Computed values

formula  symmetry  case  method  remark  result
Ir2Te5  Pnnm  -  r2SCAN+rVV10  -  bulk modulus B$_{0}$ 82 GPa
delafossite AgAlO2  R-3m  temperature: 600, bands: hse06, doping: 21  Boltzmann transport at a constant relaxation time (r2SCAN's bands fitted to HSE06's, with spin-orbit coupling)  -  Seebeck coefficient at 600 K and an electron concentration of 10²¹ cm⁻³ in the constant relaxation time approximation -49 μV/K; m*$_{cond}$ (n-type, n = 10²¹ cm⁻³, T = 600 K) 0.74 m_0; complexity factor N$_{v}$*K* for n-type doping of 10²¹ carriers/cm³ at 600 K 1.2; maximum n-type power factor at 600 K (τ = 10 fs) 12.0 μW/(cm K²); (S²σ)_max for electron doping along the highest-PF axis (CRTA, τ = 10 fs, T = 600 K) 26.0 μW/(cm K²); thermoelectric power factor (PF) anisotropy ratio, best/worst axis, with electron doping optimized for the best axis (T = 600 K) 5.3
MgAl$_{3}$NOF$_{12}$  Pmm2, orthorhombic  -  r2SCAN+rVV10  -  enthalpy of formation -3.27 eV per atom
Ti2SeS3  P-3m1  -  r2SCAN with spin-orbit coupling  -  E$_{inv}$ (r2SCAN, negative for inverted bands) -0.10 eV
Cs2PdI2Cl4  No. 139  (100) face  r2SCAN+rVV10  -  surface energy 0.24 J/m^2
CuBe$_{6}$BTe$_{8}$  P$\bar{4}$2m, tetragonal  temperature: 300  Boltzmann equation in PET-MAD, on a structure that the potential relaxed and DFT didn't  -  MLIP-BTE ratio of four-phonon to total scattering for heat-conducting modes at T = 300 K 6.6 %; Λ$_{50}$ at 300 K (phonon BTE, MLIP) 188.3 nm; κ$_{lat}$ (a axis, 300 K, MLIP-BTE) 25.57 W/m·K; lattice contribution to the thermal conductivity along b at 300 K (Boltzmann transport, ML interatomic potential) 25.57 W/m·K; lattice thermal conductivity along the c axis at 300 K (BTE, MLIP) 21.25 W/m·K
WRe$_{2}$O$_{6}$  P4$_{2}$/mnm, tetragonal  -  r2SCAN meta-GGA  -  mean atomic volume 10.9 Å3/atom
KAg$_{3}$Sn$_{4}$Ge$_{3}$Si$_{3}$As$_{12}$  P1, triclinic  -  HSE06 hybrid DFT  -  theoretical smallest direct band-gap energy E$_{g}$,dir 0.62 eV
SnGeSe$_{2}$  P2$_{1}$/c, monoclinic  -  r2SCAN+rVV10  -  bulk modulus B$_{0}$ 31 GPa
Mg$_{3}$Pd(OH)$_{6}$Cl$_{2}$  C2/m, monoclinic  -  r2SCAN+rVV10  -  magnetic moment 0.00 Bohr magnetons per atom
U2Re2C3  C2/m  no spin  r2SCAN meta-GGA  -  enthalpy of formation -0.23 eV per atom
K$_{8}$Sr$_{4}$Hg$_{4}$BiSb$_{3}$As$_{4}$  Pm, monoclinic  -  r2SCAN+rVV10  -  bulk modulus B$_{0}$ 27 GPa
PoTe$_{2}$  P$\bar{3}$m1, trigonal  -  optB86b-vdW  -  mass density 7.47 g/cm³; decomposition energy ΔE$_{d}$ (compound minus competing phases) -4 meV/atom; total density of states (TDOS) at E$_{F}$ 0.01 per eV per atom
C15 TaBe$_{2}$  -  -  DFT (PBEsol)  -  enthalpy of formation -0.19 eV per atom
β-pyrochlore CsW$_{2}$O$_{6}$  -  -  r2SCAN, for the best-conducting or the mean polarisation  above a zero of ε1 at 0.50 eV that is too damped to count  lowest plasmon energy ħω_p (highest-conductivity or averaged polarization) 5.68 eV
WMoSe4  P-6m2  -  rev-vdW-DF2  -  enthalpy of formation -0.62 eV per atom